With r²SCAN+rVV10, we obtain for the reaction Si-O + NH3 → Si-NH2 + H-O of one molecule with one Si-O bond in glassy ZrSiO4 (one typical bond, r(Si–O) = 1.68 Å, CN(attacked Si) = 4 O, CN(leaving O) = 2 Si + 1 Zr, θ at O = 87°, 123° relative to the bond) (remark: a learned potential made the glass; other bonds change too; the highest of 3 saddles; rough, as the saddle's unstable mode wasn't resolved; a higher saddle may lie on the way) a ZPE(TS) − ZPE(free gas) − ZPE(empty glass) of 0.14 eV.
With r²SCAN+rVV10, we obtain for the reaction Si-O + H2O → Si-OH + H-O of one molecule with one Si-O bond in glassy TiSi2O6 (attack on Si with 4 O ligands, at one bond of length 1.61 Å selected for a low TS, leaving O attached to 1 Si and 2 Ti at 111° and 138° relative to the bond) (remark: a learned potential made the glass; other bonds change too; the attacked bond doesn't fully break; counted from a lower form of the glass) a ZPE(TS) − ZPE(free gas) − ZPE(empty glass) of 0.08 eV and a ZPE correction to the reaction energy (from the gas-phase molecule and pristine glass) of 0.13 eV.
With r²SCAN+rVV10, we obtain for the etch step (*Ge)2GeCl2 + Cl(g) → (*Ge)GeCl3 + *Ge• (Cl• breaking the Ge-Ge back bond; once the site has reacted with 1 HCl) on (111) surface of germanium with one H atop every top-layer Ge atom (in-plane supercell area: 1.25 nm2) (remark: its electronic state is in doubt; without the halogen atom's spin-orbit coupling) a zero-point energy correction to the transition-state energy, relative to the separated reactants of 0.01 eV and a ΔZPE of reaction (separated reactants → product) of 0.01 eV.
Calculations on the reaction Mg-O + H2 → Mg-H + H-O of one molecule with one Mg-O bond in amorphous MgSiO3 (at one 1.99 Å bond picked as typical, with the attacked Mg bonded to 5 O, and the leaving O to 1 Si and 2 Mg at angles of 121° and 145° to the bond) with r²SCAN+rVV10 (remark: a learned potential made the glass; other bonds change too; the attacked bond doesn't fully break; a higher saddle may lie on the way) yield a ZPE(TS) − ZPE(free gas) − ZPE(empty glass) of 0.17 eV.
With r²SCAN+rVV10, we obtain for the etch step (*N)3Si(NH2) + HCl(g) → (*N)3SiCl + NH3(g) (HCl replacing NH2) on a-Si3N4 surface at coverages of 4.3 nm⁻² for NH2 and 4.3 nm⁻² for NH (surface Si with pre-reaction bonds to N of 1.73, 1.73, 1.79 and 1.79 Å, of which the 1.73 Å one breaks, lateral cell area 1.16 nm²) (remark: one patch of a glass that a learned potential made; one site of one small amorphous model; the saddle covers only a later part of the step; the surface is metastable, as it has a lower form) a ZPE correction to the transition-state energy relative to the separated reactants of 0.15 eV.
Calculations on the reaction Al-O + H2 → Al-H + H-O of one molecule with one Al-O bond in amorphous Al2SiO5 (at one 1.76 Å bond picked as typical, with the attacked Al bonded to 4 O, and the leaving O to 3 Al at angles of 114° and 128° to the bond) with r²SCAN+rVV10 (remark: a learned potential made the glass; rough, as the saddle's unstable mode wasn't resolved; the attacked bond doesn't fully break; a higher saddle may lie on the way) yield a ZPE(TS) − ZPE(free gas) − ZPE(empty glass) of 0.17 eV.
Calculations on the reaction As-Se + HF → As-F + H-Se of one molecule with one As-Se bond in glassy As2Se3 (representative scissile bond of 2.4 Å, attacked As center 3-fold coordinated by Se, departing Se 2-fold by As with a bond angle of 100°) with r²SCAN+rVV10 (remark: a learned potential made the glass; the highest of 2 saddles) yield a ZPE(TS) − ZPE(free gas) − ZPE(empty glass) of -0.02 eV.
Calculations on the reaction C2H2(g) → C2H2* (addition to dangling bonds; one C atom bonds to each site) at two neighbouring rebonded atoms at a step's foot (bare Si and bare Si) on clean Si(001)-(2×1) surface with rebonded SB step edges (4.73 nm² simulation cell) with r²SCAN+rVV10 (remark: the saddle may be that of another motion; the steps were kept buckled, though a level form with spins is lower in some methods) yield a zero-point energy correction to the transition-state energy relative to the separated reactants of 0.01 eV.
With r²SCAN+rVV10, we obtain for the reaction S-S + CH3OH → S-OCH3 + H-S of one molecule with one S-S bond in amorphous GeS2 (at one 2.06 Å bond picked for a low product, with the attacked S bonded to 1 S and 1 Ge, and the leaving S to 1 S and 1 Ge at an angle of 95° to the bond) (remark: a learned potential made the glass; the highest of 2 saddles) a ZPE(TS) − ZPE(free gas) − ZPE(empty glass) of -0.11 eV.
Calculations on the reaction Si-O + NH3 → Si-NH2 + H-O of one molecule with one Si-O bond in glassy Zn2SiO4 (one 1.65 Å bond screened for low product energy, nearest neighbours 4 O for the attacked Si and 1 Si plus 2 Zn for the leaving O, whose remaining bonds lie 119° and 123° from this one) with r²SCAN+rVV10 (remark: a learned potential made the glass; other bonds change too; rough, as the saddle's unstable mode wasn't resolved) yield a ZPE(TS) − ZPE(free gas) − ZPE(empty glass) of 0.12 eV.
With r²SCAN+rVV10, we obtain for the reaction Sr-O + NH3 → Sr-NH2 + H-O of one molecule with one Sr-O bond in glassy SrTiO3 (at a 2.61 Å bond chosen for low product energy, attacked Sr: 8 O, leaving O: 1 Ti + 3 Sr at 87°, 104° and 159° to the bond) (remark: a learned potential made the glass; other bonds change too; the attacked bond doesn't fully break) a ZPE(TS) − ZPE(free gas) − ZPE(empty glass) of 0.01 eV and a ZPE correction to the reaction energy (from the gas-phase molecule and pristine glass) of 0.09 eV.
Calculations on the etch step (*NH)(*O)SiF2 + HF(g) + NH3(g) → (*NH)SiF3 + *OH + NH3(g) (HF breaking the Si-O back bond, with NH3 as the proton's relay; once the site has reacted with 1 HF) on amorphous Si2N2O terminated with 1.7 NH2, 3.4 OH and 3.4 NH groups per nm² (at the Si that loses its 1.62 Å bond, starting from F at 1.58 and 1.60 Å, O at 1.62 Å and N at 1.68 Å, 1.18 nm² surface cell) with r²SCAN+rVV10 (remark: one patch of a glass that a learned potential made; one site of one small amorphous model; the surface is metastable, as it has a lower form) yield a ZPE correction to the transition-state energy relative to the separated reactants of 0.24 eV.